Computed values

Formula  Space group  Case  Theory  Remark  Result  observed
CdHgZnTe3  Imm2  +3% biaxial strain in the (001) plane  Stillinger-Weber (force field)  -  strain energy 10.86 meV/atom; average in-plane stress (tensile positive) 1.777 GPa  -
L12 Fe$_3$Ni  -  -  DFT (PBEsol)  doubtful  mean magnitude of the group velocity on the Fermi surface 2.368 10⁵ m/s; shear modulus (VRH average) 97.46 GPa; Young's modulus (Voigt–Reuss–Hill average) 242.5 GPa; C$_{11}$ 224.9 GPa; C$_{12}$ 124.6 GPa; C$_{44}$ 151.7 GPa  -
Bi4S3Te3  -  sheet  r2SCAN meta-GGA  -  electron affinity (EA) 4.94 eV  -
C  -  sheet, +1% uniaxial strain in its plane, at right angles to a shortest lattice vector  GFN1-xTB (tight binding)  without LO-TO splitting  top zone-centre optical mode 1485 cm⁻¹  -
rutile germanium oxide  -  -  RPBE  doubtful: it includes the strain energy of another functional's geometry  enthalpy of formation -1.38 eV/atom  formation enthalpy -580 kJ/mol (tetragonal, 298 K)
hexagonal SrTiRu$_6$Si$_4$  P6/mmm  -  DFT (PBEsol)  -  enthalpy of formation -0.31 eV/atom  -
Ti2SiGe  C2/m  -  DFT (PBEsol)  -  volume per atom 14.9 A^3/atom  -
hexagonal CdGa$_2$SiO$_6$  P-6m2  -  SevenNet-l3i5 (machine-learned potential)  without LO-TO splitting  top zone-centre optical mode 966 cm⁻¹  -
palladium dibromide (PdBr$_2$)  -  2D sheet  HSE06 hybrid DFT  -  calculated band-gap energy 0.00 eV  -
tetragonal Ta$_6$PtPd  P4/mmm  -  DFT (PBE)  -  mass density 16.56 g/cm³; mean nearest-neighbour distance 2.829 angstrom; lattice parameter a 4.515 angstrom; cell length c 6.825 angstrom; average distance from the Ta site to its 14 nearest neighbors 3.017 angstrom  -
tetragonal Tl$_2$SbBi  P4/mmm  keeping the In$_2$SbBi lattice  DFT-LDA  -  near-Fermi-level density of states (DOS, window half-width ≈ 0.2 eV) 0.489 states/eV per atom  -
Mn2Co3Ni3  P-4m2  -  DFT (PBEsol)  -  near-Fermi-level density of states (DOS, window half-width ≈ 0.2 eV) 1.439 states/eV per atom; DOS spin polarization near E$_F$ 20.44 %; largest local spin magnetic moment μ$_{spin}$ 2.718 Bohr magnetons  -
monoclinic CrMnPGe  Cm  -3% [100] uniaxial strain  LAK  doubtful  near-Fermi-level density of states (DOS, window half-width ≈ 0.4 eV) 0.432 states/eV per atom; largest local spin magnetic moment μ$_{spin}$ 2.620 Bohr magnetons  -
wurtzite InSb  P63mc  +0.5% biaxial strain in the (11-20) plane  revPBE+D3(BJ)  -  strain energy 0.333 meV/atom; average in-plane stress (tensile positive) 0.384 GPa  -
Ga2AlSb3  P3m1  -  PET-OMAD-S+D3(BJ) (machine-learned potential)  -  volume per atom 27.7 A^3/atom  -
orthorhombic ErHfC$_4$  Pmmm  (010) plane strained biaxially by +0.5%  DFT (PBEsol)  -  near-Fermi-level density of states (DOS, window half-width ≈ 0.2 eV) 0.876 states/eV per atom; DOS spin polarization near E$_F$ -78.48 %; largest local spin magnetic moment μ$_{spin}$ 2.351 Bohr magnetons; strain energy 0.759 meV/atom; average in-plane stress (tensile positive) 2.467 GPa  -
InAlPSb  Pm  -  HSE06@PBE  -  calculated E$_g$^dir 0.828 eV  -
hexagonal BaHgBi  P6$_3$/mmc  under 1 GPa pressure  WC  -  near-Fermi-level density of states (DOS, window half-width ≈ 0.2 eV) 0.488 states/eV per atom  -
rhombohedral CdSnSTe  R3m  -  DFT (PBEsol)  -  volume per atom 30.0 A^3/atom  -
monoclinic W$_3$Hf$_2$Si$_{10}$  C2/m  -  PET-OMat-S (machine-learned potential)  -  shear modulus (VRH average) 107.8 GPa; Young's modulus (Voigt–Reuss–Hill average) 267.3 GPa; Poisson's ratio (Hill) 0.240; longitudinal wave speed c$_L$ in a polycrystal 5.917 km s⁻¹; isotropic aggregate V$_S$ 3.459 km s⁻¹; Debye temperature Θ$_D$ from the average sound velocity 467.0 K  -
tetragonal TeMoO$_6$  P4/mmm  -  PET-MAD-S 1.6 (machine-learned potential)  without LO-TO splitting  top zone-centre optical mode 922 cm⁻¹  -
orthorhombic thallous chloride (TlCl)  Cmcm  (100) plane strained biaxially by +0.5%  DFT (PBEsol)  without LO-TO splitting  top zone-centre optical mode 108 cm⁻¹  -
monoclinic WMo$_2$S$_6$  Cm  +1.5% [010] uniaxial strain, lateral dimensions fixed  GFN1-xTB (tight binding)  -  strain energy 2.043 meV/atom; uniaxial stress (tension positive) 2.447 GPa  -
β-Ge3N4  P63/m  -1.5% uniaxial strain along [1-100]  DFT-LDA  -  calculated band-gap energy 2.33 eV  -